Fe2NiAl3 (space group P-3m1) was studied in GGA-PBEsol, where its E_f equals -0.49 eV/atom.
In the lab, TiFeO3 (R-3) shows a formation enthalpy of -288.5 kcal/mol, or -2.502 eV/atom (ilmenite). ilmenite (TiFeO3) was studied in GGA-PBEsol (remark: doubtful: it includes the strain energy of another functional's geometry), where its E_f equals -2.25 eV/atom.
Within PBE+D3, ordered KCl0.6Br0.4 (space group R-3m) (remark: doubtful: it includes the strain energy of another functional's geometry) is found to have an E_f of -2.04 eV/atom.
Within GGA-PBEsol, YNi3Rh2 (space group P6/mmm) is found to have an E_f of -0.27 eV/atom.
Within GGA-PBEsol, ordered Sc0.5Al0.5N (space group Cm) is found to have an E_f of -1.63 eV/atom.
In4PAs3 (space group Cm) was studied in GGA-PBEsol (remark: doubtful: it includes the strain energy of another functional's geometry), where its E_f equals -0.21 eV/atom.
Mg4AsBr3Cl2 (space group P-62m) was studied in GGA-PBEsol, where its E_f equals -1.35 eV/atom.
Ge3SSeTe (space group P3m1) was studied in r²SCAN (remark: doubtful: it includes the strain energy of another functional's geometry), where its E_f equals -0.07 eV/atom.
Sn3Si2CGe4 (space group Imm2) was studied in PET-OMAD-S (machine-learned potential), where its E_f equals 0.18 eV/atom.
Within MACE-MPA-0 (machine-learned potential), WMo3 (space group C2/m) is found to have an E_f of 0.00 eV/atom.
Experiment gives BiOCl (P4/nmm) a formation enthalpy of -365.3 kJ/mol, or -1.262 eV/atom (E0_1 type, 298 K). tetragonal bismuth chloride oxide was studied in PBEsol+D3(BJ) (remark: doubtful: it includes the strain energy of another functional's geometry), where its E_f equals -1.43 eV/atom.
Within GGA-PBE, BeAlGaO4 (space group P2_1/m) is found to have an E_f of -2.46 eV/atom.
Within r²SCAN, ordered Sc0.6Al0.4N (space group Immm) (remark: doubtful: it includes the strain energy of another functional's geometry) is found to have an E_f of -1.83 eV/atom.
Co5NiP3 (space group Amm2) was studied in GGA-PBE, where its E_f equals -0.51 eV/atom.
LaGeSn (space group I-4m2) was studied in GGA-PBE, where its E_f equals -0.60 eV/atom.
Within PET-MAD-S 1.6 (machine-learned potential), Cu4Zn (space group I4/m) is found to have an E_f of -0.07 eV/atom.
Cu3TaSe2S2 (space group Cmm2) was studied in GGA-PBE, where its E_f equals -0.58 eV/atom.
Within AM05, KRbY2Cd2As4 (space group Cm) (remark: doubtful: it includes the strain energy of another functional's geometry) is found to have an E_f of -0.73 eV/atom.
A sheet of MnPS3 (space group C2/m) (1 layer) was studied in MACE-MPA-0 (machine-learned potential) (remark: not the ground state; doubtful: it includes the strain energy of another functional's geometry), where its E_f equals -0.42 eV/atom.
As measured, RuAl (Pm-3m) has a formation enthalpy of -120 kJ/mol. B2 RuAl (space group Pm-3m) was studied in r2SCAN+rVV10 (remark: doubtful: it includes the strain energy of another functional's geometry), where its E_f equals -0.71 eV/atom.
Within r²SCAN, LaPt5 (space group P6/mmm) (remark: doubtful: it includes the strain energy of another functional's geometry) is found to have an E_f of -0.84 eV/atom.
Within GGA-PBEsol, Ti2CN (space group R-3m) is found to have an E_f of -1.48 eV/atom.
Experimentally, HfC (Fm-3m) has a formation enthalpy of -208 kJ/mol (fcc metal sublattice, 298 K). Within r²SCAN, B1 hafnium carbide (remark: doubtful: it includes the strain energy of another functional's geometry) is found to have an E_f of -1.18 eV/atom.
Within GGA-PBE, YInAl2O6 (space group R32) is found to have an E_f of -2.70 eV/atom.